crystal & space group & case & theory & displacement of surface germanium atoms away from the middle of the slab [Å] \\
\hline
RhGe (011) surface & Pnma, No. 62 & Ge termination above Rh & r²SCAN & -0.25 \\